First-principles data

Within r2SCAN+rVV10//rev-vdW-DF2, Al(dmap)Cl2 adsorbed on Al/Cu-terminated η2-CuAl(001) (axes b < c < a) (dmap: 1-dimethylamino-2-propoxide) (remark: the same calculation in rev-vdW-DF2 missed its lab check) is found to have an adsorption energy (negative if bound) of -2.22 eV and a formation energy (against Al(s), CH4(g), H2O(g), NH3(g), HCl(g) and H2(g)) of -1.38 eV.
Within CCSD(T)//ωB97X-D3(BJ), the exchange reaction RhF6(g) + Zn(C2H5)2(g) → Rh(C2H5)F5(g) + Zn(C2H5)F(g) (remark: not checked against measurements; a species has a lower, rearranged form; a species is a high-lying quartet, not what would really form) is found to have a reaction enthalpy at 298 K of -245.4 kJ/mol.
Within DD-r2SCAN, Fe on Ga's site next to Si on Ga's site in wurtzite GaN (P63mc) (in its lowest form at each charge) (remark: not checked against measurements) is found to have a lowest principal value of the elastic dipole (positive if it expands the crystal) (charge 0) of -4.6 eV, a middle principal value of the elastic dipole (positive if it expands the crystal) (charge 0) of -3.7 eV and a highest principal value of the elastic dipole (positive if it expands the crystal) (charge 0) of -1.4 eV.
Within DD-r2SCAN + one-dimensional multiphonon theory with HSE06 coupling, Ir substituting for Ti in tetragonal strontium titanate (total magnetization (μB): 3 for q = +2, 2 for q = +1) (remark: the carrier changes its orbital on the way; depends on the cell's size; may include a distortion of the host itself; depends on where the coupling is taken; such values missed their lab check badly, and real capture can be far faster) is found to have a direct multiphonon capture cross-section at 300 K (hole capture at charge +1) of 8.1e-18 cm².
Cd substituting for Al in GaAl3P4 (P-43m) (chemically ordered alloy) was studied in HSE06, where its distance from the Cd atom to its nearest neighbour, P (charge 0) equals 2.47 Å, its displacement of the Cd atom from the lattice site (charge 0) equals 0.10 Å, its distance from the Cd atom to its nearest neighbour, P (charge -1) equals 2.51 Å and its displacement of the Cd atom from the lattice site (charge -1) equals 0.01 Å.
H_i in the interfacial region of SiO2 on Si(111) (5.2 Å into the amorphous SiO2 from interface 1, bonded to 1 H at charge +1, bonded to 1 H at charge -1, Fermi level at the VBM of Si, against H2 molecules) was studied in HISS (remark: one site in one model; its rebonding leaves an atom further out short of a bond; the defect moves or rebonds away from this site; not checked against measurements), where its formation energy (charge +1) equals 0.09 eV, its formation energy (charge 0) equals 0.45 eV and its formation energy (charge -1) equals 1.72 eV.
Within r2SCAN+rVV10 on r2SCAN geometries, an interstitial Ni atom in densified a-SiO2 (net charge 0, mean of the cells) (remark: not checked against measurements; the glass is a bond-switching model; an electronic state is unsure) is found to have a barrier to migrate 10 Å from its lowest site of 1.82 eV.
Vacancy-mediated migration of Ir in titanium carbide (Fm-3m) (occupying the C lattice site, associated with a missing C atom) was studied in r²SCAN (remark: not checked against measurements; activation energies built on it missed their lab check), where its migration barrier (in all three dimensions) equals 2.63 eV and its top of the highest hop in which the guest moves (above the lowest guest-vacancy pair) equals 2.63 eV.